Computed values

| Crystal | Case | Functional | Remark | min E_seg vs. interstitial solute in bulk Ru (E_seg < 0: segregation favored) [eV] |
|---|---|---|---|---|
| O at the symmetric [1-100] tilt grain boundary with (11-23) boundary plane in hcp Ru | solute concentration at the boundary of 1 atom/0.83 nm² | DFT (PBEsol) | the same calculation in r2SCAN missed its lab check | -1.86 |